Computed values

compound  space group  functional  result
Mg3SnSe4  I-42m  r2SCAN+rVV10 shifted to the HSE06 gap  refractive index at 589 nm (across c) 2.90; refractive index at 589 nm (along c) 2.65
CaY3Ti4O12  No. 1  r2SCAN+U shifted to the HSE06 gap  refractive index at 589 nm (at 26° from c) 1.32; refractive index at 589 nm (at 49° from a) 1.62; refractive index at 589 nm (at 44° from b) 2.38
BiNb3O9  No. 11  r2SCAN shifted to the HSE06 gap  refractive index at 589 nm (along c) 2.44; refractive index at 589 nm (along a) 2.55; refractive index at 589 nm (along b) 2.59
SnBS3  No. 14  r2SCAN+rVV10 shifted to the HSE06 gap  refractive index at 589 nm (along c) 2.78; refractive index at 589 nm (perpendicular to the bc plane) 3.00; refractive index at 589 nm (along b) 3.19
La3PuO7  No. 63  r2SCAN shifted to the HSE06 gap  refractive index at 589 nm (along a) 2.10; refractive index at 589 nm (along b) 2.08; refractive index at 589 nm (along c) 2.06
KGdZnSe3  No. 63  r2SCAN+rVV10 shifted to the HSE06 gap  refractive index at 589 nm (along a) 2.54; refractive index at 589 nm (along b) 2.38; refractive index at 589 nm (along c) 2.54
Ta2VSe2S4  No. 8  r2SCAN+rVV10 shifted to the HSE06 gap  refractive index at 589 nm (perpendicular to the ab plane) 2.82; refractive index at 589 nm (at 14° from b) 3.31; refractive index at 589 nm (at 14° from a) 3.43
C24H20Cl2N4  No. 2  r2SCAN+rVV10 shifted to the HSE06 gap  refractive index at 589 nm (at 38° from a) 1.56; refractive index at 589 nm (at 8° from b) 2.01; refractive index at 589 nm (at 37° from c) 2.39
C9H9NO4  No. 2  r2SCAN+rVV10 shifted to the HSE06 gap  refractive index at 589 nm (at 5° from a) 1.62; refractive index at 589 nm (nearly perpendicular to the ab plane) 1.84; refractive index at 589 nm (at 18° from b) 1.90
C12H8Br2N4Ni  No. 43  r2SCAN+rVV10 shifted to the HSE06 gap  refractive index at 589 nm (along a) 1.99; refractive index at 589 nm (along b) 2.04; refractive index at 589 nm (along c) 1.69
LiAg2Cl4  No. 74  r2SCAN shifted to the HSE06 gap  refractive index at 589 nm (along a) 0.76; refractive index at 589 nm (along b) 1.09; refractive index at 589 nm (along c) 1.63
TcBr2  No. 12  r2SCAN+rVV10 shifted to the HSE06 gap  refractive index at 589 nm (nearly perpendicular to the bc plane) 2.31; refractive index at 589 nm (at 9° from c) 2.58; refractive index at 589 nm (along b) 2.64
K2CdZn2O4  No. 12  r2SCAN shifted to the HSE06 gap  refractive index at 589 nm (perpendicular to the ab plane) 1.88; refractive index at 589 nm (along a) 1.95; refractive index at 589 nm (along b) 1.97
CaFeV(P2O7)2  No. 1  r2SCAN+U shifted to the HSE06 gap  refractive index at 589 nm (at 47° from b) 1.71; refractive index at 589 nm (at 46° from b) 1.73; refractive index at 589 nm (at 42° from c) 1.76
MgMnI4  R-3m  r2SCAN+U+rVV10 shifted to the HSE06 gap  refractive index at 589 nm (across c) 2.18; refractive index at 589 nm (along c) 2.13
CuCoCl3  C2/m  r2SCAN+U+rVV10 shifted to the HSE06 gap  refractive index at 589 nm (along b) 1.92; refractive index at 589 nm (perpendicular to the ab plane) 1.96; refractive index at 589 nm (along a) 2.11
Ag4TeO5  No. 87  r2SCAN shifted to the HSE06 gap  refractive index at 589 nm (across c) 2.86; refractive index at 589 nm (along c) 2.25
Ba2B2O5  Immm  r2SCAN shifted to the HSE06 gap  refractive index at 589 nm (along a) 1.59; refractive index at 589 nm (along b) 1.66; refractive index at 589 nm (along c) 1.67
GdAlCO  No. 166  r2SCAN shifted to the HSE06 gap  refractive index at 589 nm (across c) 3.17; refractive index at 589 nm (along c) 2.87
AlSnF5  No. 71  r2SCAN shifted to the HSE06 gap  refractive index at 589 nm (along a) 1.66; refractive index at 589 nm (along b) 1.62; refractive index at 589 nm (along c) 1.60
Cs6Br2ClF3  C2/m  r2SCAN+rVV10 shifted to the HSE06 gap  refractive index at 589 nm (along b) 1.62; refractive index at 589 nm (at 50° from a) 1.62; refractive index at 589 nm (at 34° from c) 1.65
AgBiPdSe3  P212121  r2SCAN+rVV10 shifted to the HSE06 gap  refractive index at 589 nm (along a) 3.89; refractive index at 589 nm (along b) 3.98; refractive index at 589 nm (along c) 4.95
KCuF4  No. 14  r2SCAN shifted to the HSE06 gap  refractive index at 589 nm (perpendicular to the bc plane) 1.67; refractive index at 589 nm (along c) 1.88; refractive index at 589 nm (along b) 1.99
CsNpTeSe  No. 160  r2SCAN+rVV10 shifted to the HSE06 gap  refractive index at 589 nm (across c) 3.00; refractive index at 589 nm (along c) 2.47